compound & space group & case & functional & remark & result \\
\hline
TiSi & Pnma & vacancy-mediated Y diffusion, Ti-site substitution plus Ti vacancy, b < c < a cell convention & RPBE on r2SCAN geometries & not checked against measurements & solute–vacancy binding enthalpy at 0 K (positive when the pair is bound) 0.10 eV \\
amorphous oxide with a metal composition of In:Ga:Zn = 1:3:2 & - & Ga atom (with a share of the trapped electrons; neighbours O at 1.88, 1.95 and 1.98 Å; nearest metal Ga at 2.52 Å; 1.64 Å from the defect) at an O vacancy holding one H (charge -1; as H on metal; the missing O was bonded to 2 Ga and 1 Zn; nearest metals Ga at 1.5 Å, Ga at 1.6 Å, Zn at 2.0 Å, Ga at 3.5 Å and Zn at 3.5 Å) & r2SCAN ΔSCF & not checked against measurements; a learned potential made the glass; metals trap two of the electrons, and in HSE06 such forms are almost never as stable as charge +1; without the cell's charged background, about 0.2 eV higher per unit of positive charge & Ga 2p BE shift vs. mean Ga BE of the defect-free film -0.34 eV \\
H-terminated Si$_{0.5}$Ge$_{0.5}$(100)-(2×1) with one H per dimer atom & - & reaction Si-H* + Si2Cl6 → Si-Si(SiCl3)Cl2* + HCl (ligand exchange on a hydrogen-ended surface; SiCl3 = trichlorosilyl), 1.22 nm² supercell & RPBE//r2SCAN+rVV10 & not checked against measurements; one random arrangement of the alloy & surface reaction barrier from the adsorbed reactant, E$_{act}$ 2.11 eV; relative energy of the transition state (zero = separated reactants) 2.69 eV; reverse activation energy from the adsorbed products 1.00 eV; overall energy barrier including desorption (largest rise from any state to a later one) 2.69 eV \\
Si dangling bond (backed by two O and one Si) with added CH3 near the interface of SiO2 on Si(110) & - & d$_{int}$ = 1.4 Å (in a-SiO$_{2}$, from interface #1) & HSE06 & one site in one model; shallow levels aren't counted; a lower structure may be missing & defect charge stable across the Si bandgap 0.00 e \\
Ru(CH$_{2}$CHCHCH$_{2}$)(CO)$_{3}$* dissociation into Ru(CH$_{2}$CHCHCH$_{2}$)(CO)$_{2}$* and CO* on Ru(0001) with 1.9 preadsorbed CH$_{2}$CHCHCH$_{2}$ per nm² & - & supercell area of 1.59 nm² & RPBE//rev-vdW-DF2 & - & transition-state level on the energy profile, with the gas-phase reactant as zero -0.84 eV; E$_{TS}$(covered) − E$_{TS}$(clean), both relative to the gas phase 0.09 eV \\
Ru-site Au in amorphous Ru$_{46}$W$_{28}$N$_{26}$ & - & site-averaged & r2SCAN & not checked against measurements; a learned potential made the glass; only 2 sites gave a value & E$_{sub}$ (vs. bulk Au and bulk Ru) 0.69 eV \\
GaP & F$\bar{4}$3m & zinc on the gallium sublattice at the Ga-core 30° Shockley partial dislocation, Burgers vector 1/6⟨112⟩, line along ⟨110⟩, glide plane (111), core structure: glide set, with its core atoms paired along the line, one defect per 15.4 Å of line & r2SCAN & - & nearest-neighbor distance of Zn at the dislocation core, charge state +1 2.27 angstrom; Löwdin Q(Zn), core site, charge state +1 1.23 e; distance r from the core center, most stable site, charge state +1 0.8 angstrom; Voronoi excess volume, before segregation, of its most favourable core site at charge +1 1.2 % \\
amorphous oxide of In and Ga in the atomic ratio 1:1 & - & O atom (bonded to 2 In and 1 Ga; 3.96 Å from the defect) at an O vacancy with one H 3.4 Å away (charge -1; as H on metal; the missing O was bonded to 3 In and 1 Ga; the metals nearest to the vacant site are In at 1.5 Å, In at 2.0 Å, Ga at 2.2 Å, In at 3.3 Å and Ga at 3.6 Å) & HSE06 on r2SCAN geometries & such values missed their lab check; a learned potential made the glass; metals trap two of the electrons, and in HSE06 such forms are almost never as stable as charge +1 & ¹⁷O C_Q 5.34 MHz \\
zinc-blende BP & F-43m & interstitial Ni, charge +1, 1 unpaired electron & r2SCAN & sensitive to a small gap between the defect's levels & Ni self-force constant along the softest principal axis 7.0 eV/Å²; on-site IFC of Ni (intermediate axis) 7.0 eV/Å²; on-site force constant of Ni along the stiffest direction 8.3 eV/Å² \\
α-Al2O3 & R-3c & La on Al's site next to a vacancy of O, charge -1, spin 1/2, about C1 symmetry, nucleus: O with 4 Al at 1.85 to 2.08 Å, 2.95 Å from the atom with the most spin & DD-PBE0 on HSE06 geometries & - & ¹⁷O Fermi contact term -31.9 MHz; ¹⁷O dipolar hyperfine coupling T (A∥ = a$_{iso}$ + 2T) -3.89 MHz; ¹⁷O quadrupolar coupling constant C$_{Q}$ 2.05 MHz; net spin within the atom's Voronoi cell 0.035 electrons \\
WPt2 & Immm & - & r2SCAN & not checked against measurements & open Fermi surface sheets as a percentage of total Fermi surface area 96 %; S$_{h}$,closed/S$_{FS}$ (area ratio, closed hole pockets to total Fermi surface) 4 % \\
bixbyite In$_{2}$O$_{3}$ & Ia$\bar{3}$ & N incorporated on the O sublattice (NO), net spin moment: 1 μB for charge 0, 0 μB for charge -1 & DD-r2SCAN & - & (0/-1) CTL above the VBM 2.54 eV; (0/-1) CTL below the CBM 0.98 eV \\
gaseous RhH(chd) & - & name: (1,3-cyclohexadiene)hydridorhodium & G0W0@ωB97X-D3(BJ)//ωB97X-D3(BJ) & not checked against measurements & binding energy of occupied level 7 counted down from the HOMO, degenerate levels counted once 12.2 eV; binding energy of occupied level 8 counted down from the HOMO, degenerate levels counted once 12.4 eV; binding energy of occupied level 9 counted down from the HOMO, degenerate levels counted once 13.1 eV; binding energy of occupied level 10 counted down from the HOMO, degenerate levels counted once 14.3 eV; binding energy of occupied level 11 counted down from the HOMO, degenerate levels counted once 14.6 eV; binding energy of occupied level 12 counted down from the HOMO, degenerate levels counted once 15.7 eV \\
Ir(acac)3* → Ir(CH$_{3}$C(O)CC(CH$_{3}$)O)(acac)2* + H* on acac-modified Ir(211) (acac coverage 1.1 nm⁻²) & - & 1.82 nm² cell, acac: acetylacetonate & RPBE//rev-vdW-DF2 & any barrier to entering the layer is left out & transition-state level on the energy profile, with the gas-phase reactant as zero 1.95 eV \\
Si–Ge bond cleavage in SiF$_{3}$-Ge(GeH$_{3}$)$_{3}$ (a cluster model of SiGe) by HF in aqueous solution & - & 3 added explicit waters, c(etchant) = 1 mol/L, along the associative path & ωB97M-V/SMD//B3LYP-D4 & this method missed its lab check & electronic energy of the pre-reaction complex with respect to the separated reactants -25.3 kJ mol⁻¹; E$_{el}$(TS1) − E$_{el}$(separated reactants) for Si–F bond formation with H transfer -22.3 kJ mol⁻¹; electronic energy of formation of the first intermediate (adduct) from the isolated reactants -57.5 kJ mol⁻¹; electronic energy of TS2 (Si-Ge bond cleavage) relative to the separated reactants 18.0 kJ mol⁻¹; electronic energy of the second intermediate (bond cleaved, new group on the central atom) relative to the separated reactants 8.5 kJ mol⁻¹; electronic energy of transition state 3, in which Si-O forms and one H is transferred, measured from the separated reactants 13.5 kJ mol⁻¹ \\
RuO$_{2}$ & P4$_{2}$/mnm & rutile-type structure, shear on (001) along [010], other stresses relaxed & RPBE & - & shear stress (true) at 1.4% applied shear strain 1.55 GPa; shear stress (true) at 3.5% applied shear strain 3.88 GPa; shear stress (true) at 7% applied shear strain 7.74 GPa; shear stress (true) at 10.5% applied shear strain 11.6 GPa; shear stress (true) at 14% applied shear strain 15.3 GPa; shear stress (true) at 17.5% applied shear strain 18.8 GPa \\